Computed values

At the HSE06 level, a thin (010)-oriented layer of AsCd (slab thickness of about 8 Å) shows a calculated direct band gap of 1.278 eV.